Task: estimate the r²SCAN result for an In atom (bonded to 6 O at 2.16 to 2.23 Å) in amorphous indium gallium zinc oxide with an atomic ratio of In:Ga:Zn = 5:1:3 (defect-free, quenched sample 5) (remark: such values missed their lab check, which had only other elements; a learned potential made the glass).
Answer: quadrupole coupling C_Q of ¹¹⁵In 114 MHz and field-gradient asymmetry η 0.49

Q: What does LAK on r²SCAN geometries give for an In atom (bonded to 4 O; 2.91 Å from the defect) at interstitial H (charge -1; as H on metal; nearest metals Ga at 1.8 Å, Zn at 1.8 Å, Zn at 2.8 Å, In at 2.9 Å and Ga at 3.1 Å) in amorphous indium gallium zinc oxide with an atomic ratio of In:Ga:Zn = 1:3:2 (remark: such values missed their lab check, which had only other elements; a learned potential made the glass; usually not the lowest form at this charge)?
A: The quadrupole coupling C_Q of ¹¹⁵In is -212 MHz.

Q: What does r²SCAN give for an In atom (with a share of the trapped electrons; neighbours O at 2.10, 2.16, 2.16 and 2.58 Å; nearest metal In at 2.75 Å; 3.05 Å from the defect) at interstitial H (charge -1; as a hydroxyl; nearest metals In at 2.6 Å, In at 2.7 Å, In at 2.7 Å, In at 2.9 Å and In at 2.9 Å) in amorphous In2O3 (remark: such values missed their lab check, which had only other elements; a learned potential made the glass; metals trap two of the electrons, and in HSE06 such forms are almost never as stable as charge +1; includes a lasting rearrangement of the glass)?
A: The quadrupole coupling C_Q of ¹¹⁵In is -267 MHz and the field-gradient asymmetry η is 0.45.

Q: What does HSE06 on r²SCAN geometries give for an In atom (bonded to 6 O at 2.13 to 2.37 Å) in amorphous indium gallium zinc oxide with an atomic ratio of In:Ga:Zn = 2:3:1 (defect-free, quenched sample 8) (remark: such values missed their lab check, which had only other elements; a learned potential made the glass)?
A: The quadrupole coupling C_Q of ¹¹⁵In is 176 MHz.

Task: estimate the HSE06 on r²SCAN geometries result for an In atom (bonded to 5 O; 3.00 Å from the defect) at an O vacancy holding two H (charge +2; as one H on metal and a hydroxyl; the missing O was bonded to 2 In and 1 Ga; nearest metals Ga at 1.8 Å, In at 2.3 Å, In at 2.9 Å, In at 3.7 Å and Ga at 3.7 Å) in amorphous In-Ga-O with In:Ga = 1:1 (remark: such values missed their lab check, which had only other elements; a learned potential made the glass).
Answer: quadrupole coupling C_Q of ¹¹⁵In -199 MHz

Q: What does r²SCAN give for an In atom (bonded to 6 O at 2.07 to 2.35 Å) in amorphous In-Ga-Zn oxide (In:Ga:Zn = 5:1:6) (defect-free, quenched sample 5) (remark: such values missed their lab check, which had only other elements; a learned potential made the glass)?
A: The quadrupole coupling C_Q of ¹¹⁵In is -209 MHz and the field-gradient asymmetry η is 0.62.

Task: estimate the LAK on r²SCAN geometries result for an In atom (bonded to 5 O and 1 H; to 6 O without the defect; 1.84 Å from the defect) at an O vacancy with one H 4.2 Å away (charge -1; as H on metal; the missing O was bonded to 1 In and 2 Ga; the metals nearest to the vacant site are Zn at 1.7 Å, In at 1.8 Å, In at 2.3 Å, In at 2.4 Å and Ga at 3.5 Å) in amorphous indium gallium zinc oxide with an atomic ratio of In:Ga:Zn = 4:1:1 (remark: such values missed their lab check, which had only other elements; a learned potential made the glass; metals trap two of the electrons, and in HSE06 such forms are almost never as stable as charge +1).
Answer: quadrupole coupling C_Q of ¹¹⁵In -57 MHz

Q: What does HSE06 on r²SCAN geometries give for an In atom (bonded to 6 O at 2.01 to 2.37 Å) in amorphous In-Ga-O with In:Ga = 3:1 (defect-free, quenched sample 6) (remark: such values missed their lab check, which had only other elements; a learned potential made the glass)?
A: The quadrupole coupling C_Q of ¹¹⁵In is -259 MHz.